We ran r2SCAN on NiCo4 (I4/m) and found that its density of states within about 0.4 eV of the Fermi level is 0.899 states/eV per atom, its spin polarisation near the Fermi level is -69.43 %, its highest zone-centre vibration of the computed cell is 267.7 cm⁻¹ and its largest spin moment on one atom is 1.936 μB.